compound; space group; case; theory; remark; result
ordered Mg0.5Hg0.25Zn0.25S; Cm, No. 8; -; GGA-PBEsol; -; lowest optical phonon frequency at Γ (imaginary shown as negative) 35.50 cm⁻¹
Cs2Cd2Br3F3; R-3m; -; SevenNet-0 (machine-learned potential); -; lowest optical phonon frequency at Γ (imaginary shown as negative) -38.94 cm⁻¹
L12 FePt3; Pm-3m, No. 221; -; GGA-PBEsol; not the ground state; lowest optical phonon frequency at Γ (imaginary shown as negative) 111.8 cm⁻¹
Hg1 Mg2 Se1 Te2; P3m1, No. 156; -; GGA-PBEsol; -; lowest optical phonon frequency at Γ (imaginary shown as negative) 23.99 cm⁻¹
ordered InSe0.5S0.5; -; 2D sheet, +1.2% in-plane biaxial strain; PET-OMat-S (machine-learned potential); -; lowest optical phonon frequency at Γ (imaginary shown as negative) 38.75 cm⁻¹
hcp Ru; P63/mmc, No. 194; under biaxial strain of +2% in the (0001) plane, other dimensions fixed; GGA-PBEsol; -; lowest optical phonon frequency at Γ (imaginary shown as negative) 198.5 cm⁻¹
O6 Pb2 Sn1 Ti1; P4/mmm, No. 123; -; GGA-PBEsol; -; lowest optical phonon frequency at Γ (imaginary shown as negative) -169.0 cm⁻¹
Hg5STe4; R3m; -; MACE-MPA-0 (machine-learned potential); -; lowest optical phonon frequency at Γ (imaginary shown as negative) 17.01 cm⁻¹
Ge4 Si3 Ti1; P-43m, No. 215; -; GGA-PBE; -; lowest optical phonon frequency at Γ (imaginary shown as negative) 76.90 cm⁻¹
ordered Ga0.8In0.2P0.6As0.4; Cm, No. 8; -; PET-OMAD-S (machine-learned potential); -; lowest optical phonon frequency at Γ (imaginary shown as negative) 59.50 cm⁻¹
tetragonal HfO2; -; -; GGA-PBEsol; -; lowest optical phonon frequency at Γ (imaginary shown as negative) 104.5 cm⁻¹
vacancy-ordered double perovskite Cs2SnCl6; Fm-3m; -; PET-OMAD-S (machine-learned potential); -; lowest optical phonon frequency at Γ (imaginary shown as negative) 46.29 cm⁻¹
trigonal Li2ZrF6; -; -; GGA-PBEsol; -; "lowest optical phonon frequency at Γ (imaginary shown as negative) 161.2 cm⁻¹; mean high-frequency relative permittivity 2.376; directionally averaged long-wavelength refractive index 1.542; birefringence (n_e − n_o) 0.011"
ordered Sr0.5Ca0.5ZrO3; Fm-3m, No. 225; -; MACE-MPA-0 (machine-learned potential); -; lowest optical phonon frequency at Γ (imaginary shown as negative) -210.3 cm⁻¹
ordered Nb0.5Ta0.5Al3; Cmmm, No. 65; -; GGA-PBEsol; -; lowest optical phonon frequency at Γ (imaginary shown as negative) 145.8 cm⁻¹
Al6 C10 Hf3 Nb3; P-3m1, No. 164; -; SevenNet-l3i5 (machine-learned potential); -; lowest optical phonon frequency at Γ (imaginary shown as negative) 39.00 cm⁻¹
rock-salt SnTe; -; -1% (110) biaxial strain; GGA-PBEsol; -; lowest optical phonon frequency at Γ (imaginary shown as negative) 30.16 cm⁻¹
Br1 Ni2 Sb1; P-4m2, No. 115; -; GGA-PBEsol; -; lowest optical phonon frequency at Γ (imaginary shown as negative) 76.84 cm⁻¹
N1 Rh1 Ru3; Pm-3m, No. 221; -; PET-OMat-S (machine-learned potential); -; lowest optical phonon frequency at Γ (imaginary shown as negative) -166.3 cm⁻¹
Al2 Li1 Pt1; Fm-3m, No. 225; -; LDA; -; lowest optical phonon frequency at Γ (imaginary shown as negative) 198.3 cm⁻¹
Ag6 Mo1 O8 Si1; R3, No. 146; -; GGA-PBE; -; lowest optical phonon frequency at Γ (imaginary shown as negative) 41.59 cm⁻¹
C5 Hf1 Si4; R3m, No. 160; -; GFN1-xTB (tight binding); -; lowest optical phonon frequency at Γ (imaginary shown as negative) 53.79 cm⁻¹
S2 Se2 Sn1 Zr1; P-3m1, No. 164; -; PET-OMat-S+D3(BJ) (machine-learned potential); -; lowest optical phonon frequency at Γ (imaginary shown as negative) 31.44 cm⁻¹
C6 Si5 Sn1; Cm, No. 8; -; GGA-PBE; -; lowest optical phonon frequency at Γ (imaginary shown as negative) 183.9 cm⁻¹